Compound & Symmetry & Theory & Bulk modulus [GPa] \\
\hline
ZrRuC & P-62m & PBEsol & 268 \\
MgCdHg2Se4 & I-42m & PET-OMAD-S (machine-learned potential) & 49 \\
AcLaTl2S4 & P2/m & PBEsol & 44 \\
MgLaPt2P2 & P-3m1 & N12 & 105 \\
Li2Nb2Se3S & P3m1 & PBEsol & 76 \\
Cs2SeN2 & R-3m & AM05 & 14 \\
BaTiF6 & Fm-3m & LDA & 59 \\
HfTi3P2 & I4mm & MACE-MPA-0 (machine-learned potential) & 149 \\